{"compound": "BaFe2N2", "space_group": "Ibam", "method": "r2SCAN meta-GGA", "magnetic moment [μB per atom]": 0.00}